[r2SCAN+rVV10] Zr4Se2TeS5 (Cm): volume = 25.0 Å3/atom
[HSE06] rutile IrO2, +4.5% shear deformation between [110] and [001]: electronic DOS in a window of about ±0.2 eV centered on the Fermi energy = 0.381 states/eV per atom, elastic strain energy = 8.308 meV/atom, shearing stress = 5.648 GPa
[r2SCAN] BaCaAl2O5 (Cm) (remark: doubtful: it includes the strain energy of another functional's geometry): ΔEf = -3.19 eV/atom
[HSE12] ZrCu4Mg (F-43m): bulk modulus = 111 GPa
[LDA] Cs2AgSnBr5Cl (I4mm): electronic DOS in a window of about ±0.2 eV centered on the Fermi energy = 0.113 states/eV per atom
[PBEsol] WCr4Al (F-43m) (remark: without LO-TO splitting): highest-frequency Γ mode without LO–TO splitting = 434 cm-1
[r2SCAN] In2Cu3SnSb3 (Cm), uniaxial strain ε = -3% along [010] (remark: doubtful: the k-mesh, or the interpolation on it, may be too coarse): elastic strain energy = -0.186 meV/atom, uniaxial stress (tension positive) = -0.261 GPa
[HSE06] PdAg3Au3In5 (P3m1): electronic DOS in a window of about ±0.4 eV centered on the Fermi energy = 0.336 states/eV per atom
[HSE06] Hf2Ti2Cu3 (P3m1): electronic DOS in a window of about ±0.2 eV centered on the Fermi energy = 0.957 states/eV per atom
[GFN1-xTB (tight binding)] Mo2Pt2Se7Te (P3m1): electronic DOS in a window of about ±0.4 eV centered on the Fermi energy = 0.733 states/eV per atom
[MVS] LuRu2GeSi (I4mm): calculated band gap Eg = 0.00 eV
[LDA] Ba2CuO3 (Immm), +2.4% uniaxial strain along [010]: electronic DOS in a window of about ±0.2 eV centered on the Fermi energy = 0.119 states/eV per atom
[HSE06] CrMnRh4Al2 (P4/mmm): volume = 13.6 Å3/atom
[WC] Zr4B2SbS (P-6m2): electronic DOS in a window of about ±0.2 eV centered on the Fermi energy = 0.387 states/eV per atom
[EAM (force field)] FePd (Pm-3m) (remark: not the ground state): bulk modulus = 170 GPa
[AM05] Sc3RhCo2Ge3 (Amm2) (remark: doubtful: it includes the strain energy of another functional's geometry): ΔEf = -0.82 eV/atom